First-principles data

Compound & Case & Method & Remark & Result \\
\hline
nitrided SiO2/Si(001) & Si atom (bonded to 3 O at 1.61 to 1.62 Å and 1 Cl at 2.00 Å; bonded to the added Cl; 5.6 Å into the amorphous SiO2 from the other interface) at a Si dangling bond (backed by three O) with added Cl (charge 0; 5.7 Å into the amorphous SiO2 from the interface) in a stack & r2SCAN ΔSCF on HSE06 geometries & atoms' shifts narrowly missed their lab check; one small model of the interface; the frozen core made Si's shifts 12% too large in test molecules; includes this model's interface dipole & core-level Si 2p binding-energy shift (relative to the mean line inside the Si without the defect) 4.32 eV \\
nitrided SiO2 on the polar faces of 4H-SiC & Si atom (bonded to 1 H at 1.46 Å, 2 O at 1.62 to 1.65 Å and 1 N at 1.72 Å; bonded to the added H; 1.8 Å into the amorphous SiO2 from the interface at the Si face (0001) of 4H-SiC) at an O vacancy with added H (charge 0; spin moment 1 μB; 1.6 Å into the amorphous SiO2 from the interface at the Si face (0001) of 4H-SiC) in a stack & r2SCAN ΔSCF on HSE06 geometries & atoms' shifts narrowly missed their lab check; one small model of the interface; the mean of any spin-split line; a lower structure may be missing; the frozen core made Si's shifts 12% too large in test molecules & core-level Si 2p binding-energy shift (relative to the same atom without the defect) -0.61 eV \\